Simulation summary

V_Ga decorated with H near the a-Al<sub>2</sub>O<sub>3</sub>/a-InGaZnO<sub>4</sub> interface (2.2 Å into the amorphous InGaZnO4 from interface 1) was studied in HSE06 hybrid DFT (remark: one site in one model; the passivant doesn't stay bonded at the defect; its depth differs with its charge), where its net spin moment (charge state +2) equals 2 μB, its length of the H atom's shortest bond, to O (charge state +2) equals 0.961 Å, its intrinsic atomic orbital (IAO) charge of the H atom (charge state +2) equals 0.39 e and its largest Hirshfeld spin of one atom, on O (charge state +2) equals 0.96 μB. Within HSE06 hybrid DFT, CH group replacing one S atom in a suspended 1T-HfS<sub>2</sub> monolayer (remark: such sites, shapes and spins missed their lab check) is found to have a net spin moment (charge +2) of 1 μB, a net spin moment (charge +1) of 0.0 μB, a net spin moment (charge 0) of 1 μB and a net spin moment (charge -1) of 0.0 μB. interstitial F near the interface of amorphous HfO2 on amorphous InGa3Zn2O8 (0.1 Å into the amorphous HfO2 from interface 1, bonded to 1 Hf + 1 Zn at charge +1, bonded to 2 Hf + 1 Zn at charge -1) was studied in HSE06 hybrid DFT (remark: one site in one model), where its net spin moment (charge state +1) equals 0.00 μB, its length of the F atom's shortest bond, to Zn (charge state +1) equals 2.083 Å and its intrinsic atomic orbital (IAO) charge of the F atom (charge state +1) equals -0.67 e. Within HSE06 hybrid DFT, Si DB with Si_2O backbonding near the HfSiO<sub>4</sub>/Si(001) interface (0.7 Å into the Si from interface 1, the upper (001) face of Si against HfSiO4) (remark: one site in one model) is found to have a net spin moment (charge state -1) of 0.00 μB, a length of the Si atom's shortest bond, to O (charge state -1) of 1.784 Å and an intrinsic atomic orbital (IAO) charge of the Si atom (charge state -1) of 0.11 e.